Computed values

a single W adatom at a type-A step edge (square microfacet) of Pt(111) was studied in transition-state theory on r2SCAN+rVV10 with PBEsol's prefactor (remark: this method missed its lab check on barriers; the adatom is metastable, as it's lower once it enters or rearranges the surface; the program warned about an electronic state; the slab's magnetism may be an artefact), where its terrace hopping rate per path at 25 °C equals 1.4e+09 s⁻¹, its terrace hopping rate per path at 100 °C equals 6.8e+09 s⁻¹, its terrace hopping rate per path at 250 °C equals 4.3e+10 s⁻¹ and its terrace hopping rate per path at 400 °C equals 1.2e+11 s⁻¹. Within transition-state theory on r2SCAN+rVV10, a single Ir adatom at an Sn-substituted A-type step of Ir(111), with every second edge atom replaced by Sn (remark: this method missed its lab check on barriers; the adatom is metastable, as it's lower once it enters or rearranges the surface; the added element's arrangement is assumed) is found to have a terrace hopping rate per path at 25 °C of 8e+06 s⁻¹, a terrace hopping rate per path at 100 °C of 1e+08 s⁻¹, a terrace hopping rate per path at 250 °C of 1.8e+09 s⁻¹ and a terrace hopping rate per path at 400 °C of 8.7e+09 s⁻¹. Within transition-state theory on r2SCAN+rVV10 with PBEsol's prefactor, an isolated Rh adatom at an W-alloyed B-type step edge on Rh(111) (W in alternate edge sites) (remark: this method missed its lab check on barriers; the slab's magnetism may be an artefact; the added element's arrangement is assumed) is found to have a terrace hopping rate per path at 25 °C of 7.6e+07 s⁻¹, a terrace hopping rate per path at 100 °C of 6.2e+08 s⁻¹, a terrace hopping rate per path at 250 °C of 6.7e+09 s⁻¹ and a terrace hopping rate per path at 400 °C of 2.5e+10 s⁻¹. Within transition-state theory on r2SCAN+rVV10 with PBEsol's prefactor, a single Cu adatom at a close-packed step on Cu(100) with 50% W in the edge row, at every other site (remark: this method missed its lab check on barriers; the added element's arrangement is assumed) is found to have a terrace hopping rate per path at 25 °C of 35 s⁻¹, a terrace hopping rate per path at 100 °C of 5700 s⁻¹, a terrace hopping rate per path at 250 °C of 1.9e+06 s⁻¹ and a terrace hopping rate per path at 400 °C of 4.8e+07 s⁻¹. a single Ru adatom at a type-A step edge (square microfacet) of Ag(111) was studied in transition-state theory on PBEsol with r2SCAN+rVV10's prefactor (remark: the same calculation in r2SCAN+rVV10 missed its lab check on barriers; the adatom is metastable, as it's lower once it enters or rearranges the surface; only a scale, as the barrier is under 3 kT), where its terrace hopping rate per path at 25 °C equals 8.3e+10 s⁻¹, its terrace hopping rate per path at 100 °C equals 1.4e+11 s⁻¹, its terrace hopping rate per path at 250 °C equals 2.5e+11 s⁻¹ and its terrace hopping rate per path at 400 °C equals 3.4e+11 s⁻¹. Within transition-state theory on r2SCAN+rVV10, a single Al adatom at an Ge-substituted A-type step of Al(111), with every second edge atom replaced by Ge (remark: this method missed its lab check on barriers; the adatom is metastable, as it's lower once it enters or rearranges the surface; the added element's arrangement is assumed; only a scale, as the barrier is under 3 kT) is found to have a terrace hopping rate per path at 25 °C of 5.5e+11 s⁻¹, a terrace hopping rate per path at 100 °C of 7.7e+11 s⁻¹, a terrace hopping rate per path at 250 °C of 1.1e+12 s⁻¹ and a terrace hopping rate per path at 400 °C of 1.4e+12 s⁻¹. a single Ru adatom at an A step (with a square microfacet) of fcc Co(111) was studied in transition-state theory on RPBE (remark: the same calculation in r2SCAN+rVV10 missed its lab check on barriers; only a scale, as the barrier is under 3 kT), where its terrace hopping rate per path at 25 °C equals 1.2e+11 s⁻¹, its terrace hopping rate per path at 100 °C equals 2.1e+11 s⁻¹, its terrace hopping rate per path at 250 °C equals 3.9e+11 s⁻¹ and its terrace hopping rate per path at 400 °C equals 5.6e+11 s⁻¹. Within transition-state theory on RPBE with PBEsol's prefactor, one Cu adatom at the triangular-microfaceted B step of the Ru(0001) surface (remark: the same calculation in r2SCAN+rVV10 missed its lab check on barriers; only a scale, as the barrier is under 3 kT) is found to have a terrace hopping rate per path at 250 °C of 2e+11 s⁻¹ and a terrace hopping rate per path at 400 °C of 3.3e+11 s⁻¹. Within transition-state theory on RPBE with r2SCAN+rVV10's prefactor, an isolated Ag adatom at a close-packed step edge of Mo(110) (remark: the same calculation in r2SCAN+rVV10 missed its lab check on barriers) is found to have a terrace hopping rate per path at 25 °C of 4.8e+09 s⁻¹ and a terrace hopping rate per path at 100 °C of 1.3e+10 s⁻¹. Within transition-state theory on RPBE with r2SCAN+rVV10's prefactor, one Mo adatom at the triangular-microfaceted B step of the Au(111) surface (remark: the same calculation in r2SCAN+rVV10 missed its lab check on barriers; the adatom is metastable, as it's lower once it enters or rearranges the surface; only a scale, as the barrier is under 3 kT) is found to have a terrace hopping rate per path at 250 °C of 1.2e+11 s⁻¹ and a terrace hopping rate per path at 400 °C of 2.1e+11 s⁻¹. a single Pd adatom at an A-type step on Pd(111) was studied in transition-state theory on RPBE with PBEsol's prefactor (remark: the same calculation in r2SCAN+rVV10 missed its lab check on barriers; the slab's magnetism may be an artefact; only a scale, as the barrier is under 3 kT), where its terrace hopping rate per path at 250 °C equals 1.8e+11 s⁻¹ and its terrace hopping rate per path at 400 °C equals 3e+11 s⁻¹.